With r²SCAN, we obtain for Ti7CoCu8 [Pmm2, orthorhombic] (-1.5% uniaxial deformation along [001]) an average volume per atom of 14 Å^3/atom.

With vdW-DF3-opt1, we obtain for Y2Pd3ZnSi4 [P-4m2, tetragonal] an average volume per atom of 17 Å^3/atom.